Computed values

Task: estimate the DFT-PBEsol result for Zn diffusion along the Σ9 (221)[1-10] symmetric tilt grain boundary in fcc Cu (remark: the same calculation in r2SCAN missed its lab check).
Answer: Q = E_f + Em along [1-10] (E_f = 0 if no defect must form) 0.98 eV, Q = E_f + Em along [11-4] (E_f = 0 if no defect must form) 0.98 eV, activation energy in the easiest direction minus the bulk value -1.03 eV and difference between grain-boundary and bulk activation energies plus segregation energy (lowest-barrier direction) -1.09 eV

Task: estimate the DFT-PBEsol result for O diffusion along the Σ5 (310)[001] symmetric tilt grain boundary in fcc Rh (remark: the same calculation in r2SCAN missed its lab check).
Answer: Q = E_f + Em along [001] (E_f = 0 if no defect must form) 0.72 eV, Q = E_f + Em along [1-30] (E_f = 0 if no defect must form) 0.71 eV, activation energy in the easiest direction minus the bulk value -0.77 eV and difference between grain-boundary and bulk activation energies plus segregation energy (lowest-barrier direction) -2.30 eV

Task: estimate the DFT-PBEsol result for Mo self-diffusion along the Σ11 (113)[1-10] symmetric tilt grain boundary in bcc Mo (remark: the same calculation in r2SCAN missed its lab check).
Answer: Q = E_f + Em along [1-10] (E_f = 0 if no defect must form) 2.06 eV, Q = E_f + Em along [33-2] (E_f = 0 if no defect must form) 2.27 eV and activation energy in the easiest direction minus the bulk value -2.16 eV

Q: What does DFT (r2SCAN) give for grain boundary diffusion of Ga along the Σ5 (210)[001] symmetric tilt grain boundary in fcc Al (remark: this method missed its lab check)?
A: The Q = E_f + Em along [001] (E_f = 0 if no defect must form) is 0.74 eV and the Q = E_f + Em along [1-20] (E_f = 0 if no defect must form) is 0.96 eV.

Task: estimate the DFT (r2SCAN) result for migration of Cu atoms along the symmetric Σ7 [-111] tilt grain boundary on the (321) plane in fcc Au (remark: this method missed its lab check).
Answer: Q = E_f + Em along [-111] (E_f = 0 if no defect must form) 0.77 eV and Q = E_f + Em along [1-45] (E_f = 0 if no defect must form) 0.83 eV

Q: What does RPBE give for O grain-boundary diffusion in the (11-22)[1-100] symmetric tilt GB of HCP Ru (remark: the same calculation in r2SCAN missed its lab check)?
A: The Q = E_f + Em along [1-100] (E_f = 0 if no defect must form) is 1.03 eV, the Q = E_f + Em along [11-2-3] (E_f = 0 if no defect must form) is 0.68 eV, the activation energy in the easiest direction minus the bulk value is -0.31 eV and the difference between grain-boundary and bulk activation energies plus segregation energy (lowest-barrier direction) is -0.90 eV.

Q: What does RPBE give for volume diffusion of C in fcc Ag (remark: the same calculation in r2SCAN missed its lab check)?
A: The activation energy for diffusion (including any defect formation energy) is 0.71 eV.